Simulation summary

[TASK on r2SCAN geometries] S-substituted InGaZnO4 (R3m, 6.25% of the O sublattice, 3.1×10²¹ cm⁻³), crystal with Ga and Zn in separate layers, periodic array of neutral dopants, site beside 1 Ga and 3 Zn, at the undoped r2SCAN lattice, site symmetry 3m, no spin-orbit coupling (remark: not checked against measurements; another form is close in energy, and other methods may prefer it): shift of the valence band edge on doping (aligned at the host's cores) = 0.364 eV, spectral weight kept by the valence band edge = 64 %, share of the valence band edge on S = 26 %, shift of the conduction band edge on doping (aligned at the host's cores) = 0.154 eV, spectral weight kept by the conduction band edge = 94 %, share of the conduction band edge on S = 2.5 %
[LAK on r2SCAN geometries] F-43m GaAs with [Te_As] = 1.4×10²¹ cm⁻³ (6.25% of As sites), periodic neutral impurities, r2SCAN lattice of the undoped host, spin-orbit coupling neglected (remark: not checked against measurements): shift of the valence band edge on doping (aligned at the host's cores) = -0.091 eV, spectral weight kept by the valence band edge = 99 %, share of the valence band edge on Te = 5.7 %, shift of the conduction band edge on doping (aligned at the host's cores) = -0.044 eV, spectral weight kept by the conduction band edge = 95 %, share of the conduction band edge on Te = 1.6 %
[TASK on r2SCAN geometries] GaAs (space group F-43m) doped with 8.1×10²⁰ cm⁻³ C occupying 3.7% of the As sublattice, periodic neutral impurities, r2SCAN lattice of the undoped host, spin-orbit coupling neglected (remark: not checked against measurements): shift of the valence band edge on doping (aligned at the host's cores) = 0.036 eV, spectral weight kept by the valence band edge = 98 %, share of the valence band edge on C = 1.9 %, shift of the conduction band edge on doping (aligned at the host's cores) = -0.269 eV, spectral weight kept by the conduction band edge = 70 %, share of the conduction band edge on C = 6.7 %
[LAK on r2SCAN geometries] SiGe (F-43m) with Ga on 1.56% of the Ge sites (3.7×10²⁰ cm⁻³), ordered alloy, periodic array of neutral dopants, at the undoped r2SCAN lattice, no spin-orbit coupling (remark: not checked against measurements): shift of the valence band edge on doping (aligned at the host's cores) = 0.068 eV, spectral weight kept by the valence band edge = 96 %, share of the valence band edge on Ga = 2.5 %, shift of the conduction band edge on doping (aligned at the host's cores) = 0.029 eV, spectral weight kept by the conduction band edge = 99 %, share of the conduction band edge on Ga = 0.4 %
[TASK on r2SCAN geometries] Si3Ge:Te (P-4m2, 4.17% of Si sites, [Te] = 1.5×10²¹ cm⁻³), ordered alloy, periodic array of neutral dopants, site beside 2 Si and 2 Ge, at the undoped r2SCAN lattice, site symmetry mm2, no spin-orbit coupling (remark: not checked against measurements; another form is close in energy, and other methods may prefer it): shift of the valence band edge on doping (aligned at the host's cores) = -0.201 eV, spectral weight kept by the valence band edge = 93 %, share of the valence band edge on Te = 5.6 %, shift of the conduction band edge on doping (aligned at the host's cores) = -0.172 eV, spectral weight kept by the conduction band edge = 91 %, share of the conduction band edge on Te = 4.2 %
[DFT-r2SCAN] Mo-substituted beta-Ga2O3 (C2/m, Ga-site fraction 2.5%, dopant concentration 9.5×10²⁰ cm⁻³), periodic supercell, dopant charge state q = 0, site next to 6 O, undoped r2SCAN cell parameters, SOC not included (remark: not checked against measurements): shift of the valence band edge on doping (aligned at the host's cores) = -0.019 eV, spectral weight kept by the valence band edge = 99 %, share of the valence band edge on Mo = 0.1 %, spin splitting of the valence band edge (minority minus majority) = 0.013 eV, shift of the conduction band edge on doping (aligned at the host's cores) = 0.082 eV, spectral weight kept by the conduction band edge = 96 %
[LAK on r2SCAN geometries] 3C polytype of SiC (F-43m) with phosphorus substituting for 6.25% of the carbon at a dopant density of 3.0×10²¹ cm⁻³, periodic neutral impurities, r2SCAN lattice of the undoped host, spin-orbit coupling neglected (remark: not checked against measurements): shift of the valence band edge on doping (aligned at the host's cores) = 0.011 eV, spectral weight kept by the valence band edge = 94 %, share of the valence band edge on P = 9.5 %, shift of the conduction band edge on doping (aligned at the host's cores) = -0.288 eV, spectral weight kept by the conduction band edge = 99 %, share of the conduction band edge on P = 5.5 %
[HSE06 on r2SCAN geometries] Ti-doped In2O3 (Ia-3, 6.25% of In sites substituted, 1.9×10²¹ cm⁻³), r2SCAN cell dimensions of the dopant-free crystal, periodic neutral dopants on 6-coordinate sites with O ligands, local point group 2, spin-orbit effects excluded (remark: not checked against measurements; another form is close in energy, and other methods may prefer it): shift of the valence band edge on doping (aligned at the host's cores) = -0.064 eV, spectral weight kept by the valence band edge = 86 %, share of the valence band edge on Ti = 0.1 %, shift of the conduction band edge on doping (aligned at the host's cores) = -0.062 eV, spectral weight kept by the conduction band edge = 96 %, share of the conduction band edge on Ti = 1.0 %
[DFT-r2SCAN] Si (Fd-3m) with Te on 1.85% of the Si sites (9.2×10²⁰ cm⁻³), periodic array of neutral dopants, at the undoped r2SCAN lattice, no spin-orbit coupling (remark: not checked against measurements): shift of the valence band edge on doping (aligned at the host's cores) = -0.105 eV, spectral weight kept by the valence band edge = 97 %, share of the valence band edge on Te = 3.2 %, shift of the conduction band edge on doping (aligned at the host's cores) = -0.162 eV, spectral weight kept by the conduction band edge = 87 %, share of the conduction band edge on Te = 7.2 %
[DFT-r2SCAN] F-43m InP with [Cd_In] = 1.2×10²¹ cm⁻³ (6.25% of In sites), regular array of uncharged dopant atoms, r2SCAN+rVV10-optimized cell of the undoped host, spin-orbit effects omitted (remark: not checked against measurements): shift of the valence band edge on doping (aligned at the host's cores) = 0.126 eV, spectral weight kept by the valence band edge = 97 %, share of the valence band edge on Cd = 3.5 %, shift of the conduction band edge on doping (aligned at the host's cores) = 0.114 eV, spectral weight kept by the conduction band edge = 98 %, share of the conduction band edge on Cd = 1.7 %
[r2SCAN on r2SCAN+rVV10 geometries] arsenic-doped 2H-MoS2 (P63/mmc) at a doping concentration of 2.3×10²¹ cm⁻³ (6.25% of S sites), bulk layered compound, periodic impurities in the neutral charge state, lattice vectors from r2SCAN+rVV10 before doping, SOC off (remark: not checked against measurements): shift of the valence band edge on doping (aligned at the host's cores) = 0.222 eV, spectral weight kept by the valence band edge = 90 %, share of the valence band edge on As = 7.1 %, shift of the conduction band edge on doping (aligned at the host's cores) = 0.041 eV, spectral weight kept by the conduction band edge = 92 %, share of the conduction band edge on As = 0.7 %
[LAK on r2SCAN geometries] In-doped Si3Ge (P-4m2, 1.04% of Si sites substituted, 3.8×10²⁰ cm⁻³), ordered alloy, periodic array of neutral dopants, site beside 2 Si and 2 Ge, at the undoped r2SCAN lattice, site symmetry mm2, no spin-orbit coupling (remark: not checked against measurements; another form is close in energy, and other methods may prefer it): shift of the valence band edge on doping (aligned at the host's cores) = 0.145 eV, spectral weight kept by the valence band edge = 79 %, share of the valence band edge on In = 6.9 %, shift of the conduction band edge on doping (aligned at the host's cores) = 0.020 eV, spectral weight kept by the conduction band edge = 98 %, share of the conduction band edge on In = 0.5 %
[LAK on r2SCAN geometries] diamond-structure Si (Fd-3m) in which Sb replaces 1.56% of the atoms (N_Sb = 7.7×10²⁰ cm⁻³), periodic neutral impurities, r2SCAN lattice of the undoped host, spin-orbit coupling neglected (remark: not checked against measurements): shift of the valence band edge on doping (aligned at the host's cores) = -0.041 eV, spectral weight kept by the valence band edge = 99 %, share of the valence band edge on Sb = 3.1 %, shift of the conduction band edge on doping (aligned at the host's cores) = -0.063 eV, spectral weight kept by the conduction band edge = 98 %, share of the conduction band edge on Sb = 5.1 %
[LAK on r2SCAN geometries] Si3Ge (P-4m2) doped to a level of 7.5×10²⁰/cm³ by replacing 6.25% of its Ge with P, ordered alloy, neutral dopants in a periodic supercell, undoped r2SCAN lattice parameters, without SOC (remark: not checked against measurements): shift of the valence band edge on doping (aligned at the host's cores) = -0.066 eV, spectral weight kept by the valence band edge = 98 %, share of the valence band edge on P = 1.3 %, shift of the conduction band edge on doping (aligned at the host's cores) = -0.076 eV, spectral weight kept by the conduction band edge = 97 %, share of the conduction band edge on P = 4.6 %
[TASK on r2SCAN geometries] SiGe (space group F-43m) doped with 3.7×10²⁰ cm⁻³ Al occupying 1.56% of the Ge sublattice, ordered alloy, neutral dopants in a periodic supercell, undoped r2SCAN lattice parameters, without SOC (remark: not checked against measurements): shift of the valence band edge on doping (aligned at the host's cores) = 0.066 eV, spectral weight kept by the valence band edge = 97 %, share of the valence band edge on Al = 1.4 %, shift of the conduction band edge on doping (aligned at the host's cores) = 0.025 eV, spectral weight kept by the conduction band edge = 99 %, share of the conduction band edge on Al = 0.3 %
[HSE06 on r2SCAN geometries] InAs (space group F-43m) doped with 6.6×10²⁰ cm⁻³ Ge occupying 3.7% of the As sublattice, regular array of uncharged dopant atoms, r2SCAN+rVV10-optimized cell of the undoped host, spin-orbit effects omitted (remark: not checked against measurements): shift of the valence band edge on doping (aligned at the host's cores) = 0.179 eV, spectral weight kept by the valence band edge = 88 %, share of the valence band edge on Ge = 9.7 %, shift of the conduction band edge on doping (aligned at the host's cores) = 0.085 eV, spectral weight kept by the conduction band edge = 98 %, share of the conduction band edge on Ge = 1.6 %